At the DFT-r2SCAN level, Cr substituting for Hf in AlB2-type HfB2 (space group P6/mmm) (12.5% Cr) shows a unit cell dimension a of 3.111 Å, a cell length c of 3.437 Å, an average distance from the dopant site to its 12 nearest neighbors of 2.454 Å and a relative variation of the volume per atom of -2.593 %.
At the DFT-r2SCAN level, a (10-10)-oriented surface of trigonal CdCo<sub>2</sub>F<sub>6</sub> (space group P-31m) (9.0 Å thick film) shows an E<sub>vac</sub> − E<sub>CBM</sub> of 4.1 eV.